Calculated properties

the RPA on a vacancy (on r²SCAN's orbitals, as a correction to PBEsol) predicts that the neutral Al vacancy in orthorhombic YRu₅Al₇ in Imm2 has an Al vacancy formation energy with RPA correction of 2.43 eV.

r²SCAN+rVV10 gives KCr2Te4 in P21/m a V/N of 31 Å3/atom.

r2SCAN meta-GGA gives TlTiTaO5 in Pnma a formation energy from the elements of -2.8 eV/atom.

r²SCAN+rVV10 gives monoclinic Sc₅Se₅S₃(2 0 -1) surface in P2₁ a workfunction of 5.9 eV.